Simulation summary

When tetragonal Sc2Mg3Zr (#123) is calculated with r2SCAN meta-GGA, the E_f is 0.0 eV per atom.
When monoclinic La6Zn2N (#14) is calculated with r2SCAN meta-GGA, the E_f is -0.5 eV per atom.
We ran r2SCAN meta-GGA on Hf6Co7Al16 (Fm-3m) and found that its E_f is -0.5 eV per atom.
When orthorhombic ZrTa3Ni2 (#42) is calculated with r2SCAN meta-GGA, the E_f is -0.2 eV per atom.
We ran r²SCAN+rVV10 on CsRbSiTe2S (C2/m) and found that its E_f is -1.0 eV per atom.
We ran r²SCAN+rVV10 on triclinic KMnP2Se7 (#1) and found that its E_f is -0.5 eV per atom.
We ran r2SCAN meta-GGA on ZrFeAl2 (P21/m) and found that its E_f is -0.4 eV per atom.
We ran r2SCAN meta-GGA on orthorhombic Ca2GaAlO5 (#46) and found that its E_f is -3.0 eV per atom.